Computed values

crystal & symmetry & method & remark & result \\
\hline
monoclinic CaRu2S4O2 & #5 & PBEsol & - & mean separation ⟨d⟩ between oxygen and its 2 closest neighbors 1.980 Å; mean separation ⟨d⟩ between sulfur and its 2 closest neighbors 2.324 Å \\
monoclinic Ba3Sc2ZrS7O2 & #12 & r2SCAN & - & mean separation ⟨d⟩ between oxygen and its 2 closest neighbors 1.979 Å; mean separation ⟨d⟩ between sulfur and its 2 closest neighbors 2.585 Å \\
Ge4S5O3 & P1 & r2SCAN & doubtful: two programs disagree under PBEsol & mean separation ⟨d⟩ between oxygen and its 2 closest neighbors 1.769 Å \\